PBE predicts that HfNb$_{5}$C$_{5}$ (space group Cm, No. 8) has a V/N of 12 Å³/atom.
PET-OMat-S (machine-learned potential) predicts that V2FeAu (space group P4/mmm) (at 4 GPa) has a V/N of 14 Å³/atom.
PET-OMAD-S (machine-learned potential) gives Zn$_{2}$HfSiO$_{6}$ (space group R3, No. 146) (P = 4 GPa) a V/N of 10 Å³/atom.
PBE predicts that La$_{2}$MoN$_{2}$O$_{2}$ (space group P$\bar{6}$m2, No. 187) has a V/N of 15 Å³/atom.